ReFeSrN4 in P-42c by r²SCAN → spin polarisation of a current along its best direction 0.0 %, largest altermagnetic splitting 0.00 eV, mean altermagnetic splitting 0.000 eV, lead of the best altermagnetic order over the best other 0.0 meV per magnetic atom
Na2GeCl6 in Fm-3m by r2SCAN+rVV10 → volume 23.5 Å³/atom